Simulation summary

According to Boltzmann equation in r2SCAN+rVV10, with Hg's mass set to 112.4, Hg2Cd2ZnTe5 (mercury cadmium zinc telluride) (C2) (temperature: 300, mass of: Hg, mass: 112.4) has an average lattice thermal conductivity at 300 K (BTE, r2SCAN) with the atomic mass of one element changed of 1.23 W m⁻¹ K⁻¹, a phonon thermal conductivity κph in the highest-κ direction at 300 K, from the Boltzmann equation with r2SCAN and a modified mass for one element of 1.27 W m⁻¹ K⁻¹, a r2SCAN BTE phonon thermal conductivity κph in the direction of poorest heat conduction at 300 K, with one element assigned a different mass of 1.19 W m⁻¹ K⁻¹, a κL,max/κL,min at 300 K (r²SCAN, BTE, mass of one element modified) of 1.07, an isotopically pure average lattice thermal conductivity at 300 K (r2SCAN, BTE, one element's mass changed) of 1.23 W m⁻¹ K⁻¹ and a mean relative phonon linewidth at 300 K (BTE, r2SCAN, one element's mass changed) of 4.61 %.
At the Boltzmann equation in r2SCAN, with Ba's mass set to 87.6 level, BaTa2O6 (barium metatantalate) (Pbam) (temperature: 300, mass of: Ba, mass: 87.6) shows an average lattice thermal conductivity at 300 K (BTE, r2SCAN) with the atomic mass of one element changed of 5.05 W m⁻¹ K⁻¹, a phonon thermal conductivity κph in the highest-κ direction at 300 K, from the Boltzmann equation with r2SCAN and a modified mass for one element of 9.74 W m⁻¹ K⁻¹, a r2SCAN BTE phonon thermal conductivity κph in the direction of poorest heat conduction at 300 K, with one element assigned a different mass of 2.31 W m⁻¹ K⁻¹, a κL,max/κL,min at 300 K (r²SCAN, BTE, mass of one element modified) of 4.22, an isotopically pure average lattice thermal conductivity at 300 K (r2SCAN, BTE, one element's mass changed) of 5.06 W m⁻¹ K⁻¹ and a mean relative phonon linewidth at 300 K (BTE, r2SCAN, one element's mass changed) of 2.75 %.
At the Boltzmann equation in r2SCAN, with Ag's mass set to 27 level, Ag2BeSnSe4 (I-4) (temperature: 300, mass of: Ag, mass: 27.0) shows an average lattice thermal conductivity at 300 K (BTE, r2SCAN) with the atomic mass of one element changed of 1.54 W m⁻¹ K⁻¹, a phonon thermal conductivity κph in the highest-κ direction at 300 K, from the Boltzmann equation with r2SCAN and a modified mass for one element of 1.57 W m⁻¹ K⁻¹, a r2SCAN BTE phonon thermal conductivity κph in the direction of poorest heat conduction at 300 K, with one element assigned a different mass of 1.47 W m⁻¹ K⁻¹, a κL,max/κL,min at 300 K (r²SCAN, BTE, mass of one element modified) of 1.07, an isotopically pure average lattice thermal conductivity at 300 K (r2SCAN, BTE, one element's mass changed) of 1.55 W m⁻¹ K⁻¹ and a mean relative phonon linewidth at 300 K (BTE, r2SCAN, one element's mass changed) of 4.82 %.
At the Boltzmann equation in r2SCAN, with Y's mass set to 45 level, La3YO6 (lanthanum yttrium oxide) (Ia-3) (temperature: 300, grain: 20, mass of: Y, mass: 45.0) shows an average lattice thermal conductivity at 300 K (BTE, r2SCAN) with the atomic mass of one element changed of 6.19 W m⁻¹ K⁻¹, a phonon thermal conductivity κph in the highest-κ direction at 300 K, from the Boltzmann equation with r2SCAN and a modified mass for one element of 6.19 W m⁻¹ K⁻¹, a r2SCAN BTE phonon thermal conductivity κph in the direction of poorest heat conduction at 300 K, with one element assigned a different mass of 6.19 W m⁻¹ K⁻¹, a κL,max/κL,min at 300 K (r²SCAN, BTE, mass of one element modified) of 1.00, an isotopically pure average lattice thermal conductivity at 300 K (r2SCAN, BTE, one element's mass changed) of 6.19 W m⁻¹ K⁻¹ and a mean relative phonon linewidth at 300 K (BTE, r2SCAN, one element's mass changed) of 2.07 %.
At the Boltzmann equation in r2SCAN, with Nb's mass set to 50.9 level, KNbO2(SeO4)·H2O (P21/c) (temperature: 300, mass of: Nb, mass: 50.9) shows an average lattice thermal conductivity at 300 K (BTE, r2SCAN) with the atomic mass of one element changed of 1.26 W m⁻¹ K⁻¹, a phonon thermal conductivity κph in the highest-κ direction at 300 K, from the Boltzmann equation with r2SCAN and a modified mass for one element of 1.33 W m⁻¹ K⁻¹, a r2SCAN BTE phonon thermal conductivity κph in the direction of poorest heat conduction at 300 K, with one element assigned a different mass of 1.12 W m⁻¹ K⁻¹, a κL,max/κL,min at 300 K (r²SCAN, BTE, mass of one element modified) of 1.19, an isotopically pure average lattice thermal conductivity at 300 K (r2SCAN, BTE, one element's mass changed) of 1.26 W m⁻¹ K⁻¹ and a mean relative phonon linewidth at 300 K (BTE, r2SCAN, one element's mass changed) of 5.40 %.
At the Boltzmann equation in r2SCAN, with Ni's mass set to 7 level, Li2Ni3F8 (lithium nickel fluoride) (C2/m) (temperature: 300, mass of: Ni, mass: 7.0) (remark: without scattering by spins) shows an average lattice thermal conductivity at 300 K (BTE, r2SCAN) with the atomic mass of one element changed of 11.98 W m⁻¹ K⁻¹, a phonon thermal conductivity κph in the highest-κ direction at 300 K, from the Boltzmann equation with r2SCAN and a modified mass for one element of 16.10 W m⁻¹ K⁻¹, a r2SCAN BTE phonon thermal conductivity κph in the direction of poorest heat conduction at 300 K, with one element assigned a different mass of 5.11 W m⁻¹ K⁻¹, a κL,max/κL,min at 300 K (r²SCAN, BTE, mass of one element modified) of 3.15, an isotopically pure average lattice thermal conductivity at 300 K (r2SCAN, BTE, one element's mass changed) of 12.02 W m⁻¹ K⁻¹ and a κL along a at 300 K (BTE, r2SCAN, one element's mass modified) of 6.63 W m⁻¹ K⁻¹.
At the Boltzmann equation in r2SCAN, with Cu's mass set to 200.6 level, CuAlGeTe4 (I-4) (temperature: 300, mass of: Cu, mass: 200.6) shows an average lattice thermal conductivity at 300 K (BTE, r2SCAN) with the atomic mass of one element changed of 3.19 W m⁻¹ K⁻¹, a phonon thermal conductivity κph in the highest-κ direction at 300 K, from the Boltzmann equation with r2SCAN and a modified mass for one element of 3.27 W m⁻¹ K⁻¹, a r2SCAN BTE phonon thermal conductivity κph in the direction of poorest heat conduction at 300 K, with one element assigned a different mass of 3.04 W m⁻¹ K⁻¹, a κL,max/κL,min at 300 K (r²SCAN, BTE, mass of one element modified) of 1.08, an isotopically pure average lattice thermal conductivity at 300 K (r2SCAN, BTE, one element's mass changed) of 3.24 W m⁻¹ K⁻¹ and a mean relative phonon linewidth at 300 K (BTE, r2SCAN, one element's mass changed) of 1.31 %.
According to Boltzmann equation in r2SCAN, with Cu's mass set to 107.9, AgCuInGaTe4 (I-4) (temperature: 300, grain: 50, mass of: Cu, mass: 107.9) has an average lattice thermal conductivity at 300 K (BTE, r2SCAN) with the atomic mass of one element changed of 3.39 W m⁻¹ K⁻¹, a phonon thermal conductivity κph in the highest-κ direction at 300 K, from the Boltzmann equation with r2SCAN and a modified mass for one element of 3.49 W m⁻¹ K⁻¹, a r2SCAN BTE phonon thermal conductivity κph in the direction of poorest heat conduction at 300 K, with one element assigned a different mass of 3.21 W m⁻¹ K⁻¹, a κL,max/κL,min at 300 K (r²SCAN, BTE, mass of one element modified) of 1.08, an isotopically pure average lattice thermal conductivity at 300 K (r2SCAN, BTE, one element's mass changed) of 3.41 W m⁻¹ K⁻¹ and a mean relative phonon linewidth at 300 K (BTE, r2SCAN, one element's mass changed) of 2.58 %.